Computed values

| crystal | space group | case | functional | result |
|---|---|---|---|---|
| LaCa4Mg | P4/mmm | - | DFT (r2SCAN) | orientationally averaged unscreened plasma frequency 3.089 eV; free-carrier plasma energy in the ab plane 3.325 eV; ħω_p,c 2.551 eV; mean ρ_0 × λ over crystal directions 18.03 10⁻¹⁶ Ω m²; bulk resistivity × MFP, basal plane 16.84 10⁻¹⁶ Ω m²; ρλ along the c-axis 20.99 10⁻¹⁶ Ω m² |
| BaMgAg2Au | Imm2, orthorhombic | - | DFT-PBEsol | mass density 7.984 g cm⁻³; average nearest-neighbor distance 2.889 Å; a-axis length 4.239 Å; b lattice parameter 4.424 Å; unit cell dimension c 12.74 Å; average Au-site bond length (5 nearest neighbors) 2.803 Å |
| In4Co4BiSb3 | P-43m, cubic | +1% uniaxial strain along [110] | PBEsol+DMFT | theoretical E_g 0.0 eV |
| TaWMo2As4 | Pmm2, orthorhombic | - | DFT-PBEsol | electrical resistivity at 300 K 25 μΩ-cm |
| Ca2RuZn6 | P-3m1 | - | SevenNet-l3i5 (machine-learned potential) | cell volume per atom 19 Å³ per atom |
| HfV2Al3In | Fmm2, orthorhombic | - | DFT-PBEsol | longitudinal acoustic velocity (polycrystalline average) 5.914 km s⁻¹; transverse acoustic velocity v_T in polycrystalline form 3.456 km s⁻¹; Debye characteristic temperature from elastic data 451.1 K |
| Ir2Rh | Immm, orthorhombic | - | DFT-PBEsol | density of electronic states g(E) within roughly 0.2 eV on either side of the Fermi level 0.961 states/eV per atom; ⟨v_F⟩ 5.641 10⁵ m/s; orientationally averaged unscreened plasma frequency 8.678 eV; mean ρ_0 × λ over crystal directions 4.540 10⁻¹⁶ Ω m² |
| YAlCO | R-3m, rhombohedral | - | hybrid DFT (HSE06) | theoretical min. direct gap 1.967 eV |